First-principles data

At the BEEF-vdW level, neutral interstitial H (H_i) in NiBi2PtO6 in R3 (supercell of 30 atoms) shows a calculated E_LUMO − E_HOMO of 0.042 eV.

At the HISS level, Br substituting for Se in a sheet of SnZnSSe (25% Br) shows a calculated E_LUMO − E_HOMO of 0.569 eV, a cell spin magnetic moment of 1 μB and a maximum spin magnetic moment on a single atom of 0.150 μB.

According to LDA+U, the neutral O self-interstitial (O_i) in Ba3HfFe2O9 in P-3m1 (supercell of 30 atoms) has a calculated E_LUMO − E_HOMO of 0.000 eV.

According to BEEF-vdW, ordered Sc0.875Al0.125N in P2/m has a calculated E_LUMO − E_HOMO of 0.192 eV.

At the DD-PBE0 level, the neutral H self-interstitial (H_i) in Ba2NH in R3m (supercell of 28 atoms) shows a calculated E_LUMO − E_HOMO of 0.000 eV.

At the DD-r2SCANH level, Sn substituting for Bi (site 2 of 2) in CsBi2Br7 in P-1 (1 in 8) shows a calculated E_LUMO − E_HOMO of 1.802 eV, a cell spin magnetic moment of 1 μB and a maximum spin magnetic moment on a single atom of 0.271 μB.

According to GGA-PBEsol, a substitutional Pb impurity at the Ga site (Pb_Ga) (next to 2 As and 2 P) in Ga2AlPAs2 in Imm2 (doped with 25% lead and biaxially strained by -1% in the (010) plane (tetragonal {100})) has a calculated E_LUMO − E_HOMO of 0.000 eV.

According to GGA-PBEsol, a substitutional Te impurity at the Se site (Te_Se) (site 2 of 2) in ordered HgS0.25Se0.75 in Pmn21 (substitution level 1/12) has a calculated E_LUMO − E_HOMO of 0.000 eV.

According to r2SCAN+D3(BJ), Br substituting for Te (site 1 of 3) in Ga8Te3Se5 in Pm (1 in 6) has a calculated E_LUMO − E_HOMO of 0.000 eV.

At the rVV10 level, Se substituting for B in wurtzite BP in P63mc (1 in 36) shows a calculated E_LUMO − E_HOMO of 0.000 eV.

According to DFT-LDA, a substitutional Cl impurity at the C site (Cl_C) (site 3 of 4) in 8H-SiC (12.5% Cl doping) has a calculated E_LUMO − E_HOMO of 0.000 eV.

According to DD-r2SCANH, a neutral Si-on-Zn antisite defect (Si_Zn) (4-fold site) in MgZn3Si2O8 in Imm2 (supercell of 28 atoms) has a calculated E_LUMO − E_HOMO of 3.100 eV.

At the rev-vdW-DF2 level, B substituting for Ge (site 3 of 5) in SnGe5 in P63mc (1 in 40) shows a calculated E_LUMO − E_HOMO of 0.000 eV.

According to r2SCAN+SOC, Pt substituting for Ga in chalcopyrite CuGaTe2 in I-42d (1 in 8) has a calculated E_LUMO − E_HOMO of 0.000 eV.

According to GGA-PBEsol, BeSb2 in C2/c has a calculated E_LUMO − E_HOMO of 0.086 eV.

According to HSE06 hybrid DFT, the neutral P self-interstitial (P_i) in ordered Ta0.5Nb0.5P in Pc (supercell of 32 atoms) has a calculated E_LUMO − E_HOMO of 0.000 eV.